According to PBEsol, the (010) surface of Sr2GaSbP [P21/m] (4.4 Å film) has an ionisation energy of 3.57 eV.
According to PBEsol, a Rh dopant on a S site (Rh_S) (site 1 of 3) in V5S8 [C2/m] (1 in 16) (remark: doubtful: the moment doesn't fit the electron count, so bands are partly filled on this k-mesh) has a mean density of states in a window of roughly ±0.4 eV centred on EF of 0.685 states/eV per atom, a spin polarization ratio near the Fermi energy of 8.61 %, a total spin moment per cell of 1.739 μ_B and a maximum atom-resolved spin moment of 1.429 μ_B.
According to MACE-MPA-0 (machine-learned potential), Fe4PdPtNi10 [P2/m] has a cell volume per atom of 11.8 Å^3/atom.
At the PET-MAD-S 1.6 (machine-learned potential) level, PdW15 [R-3m] (far pair) shows a pair interaction energy E_int (negative values indicate attraction) of -0.087 eV.
At the r2SCAN level, Co2N [Pbcn] shows a mean density of states in a window of roughly ±0.4 eV centred on EF of 0.919 states/eV per atom.
At the PBEsol level, Sr2Zn6Sn3 [P31m] shows a mean density of states in a window of roughly ±0.4 eV centred on EF of 0.248 states/eV per atom.
At the PBEsol level, Hf2Zr3MoN6 [P31m] shows a mean density of states in a window of roughly ±0.4 eV centred on EF of 0.368 states/eV per atom.
According to rVV10, HfTiSe3Te [Pm] has a cell volume per atom of 25.8 Å^3/atom.